Computed values

## Bi24V2O41 (P222)
r²SCAN, of the electrons alone, at long wavelengths results
double refraction: 0.050
refractive index: 2.367

## Ba3In4O9 (R32)
r²SCAN0, of the electrons alone, at long wavelengths results
double refraction: 0.039
refractive index: 1.954

## Sr3TaAs3O (Pnma)
r²SCAN, of the electrons alone, at long wavelengths results
double refraction: 0.351
refractive index: 2.569

## titanium tin oxide TiSn₂O₄ (P4₂/mbc)
r²SCANh, of the electrons alone, at long wavelengths results
double refraction: 0.071
refractive index: 2.458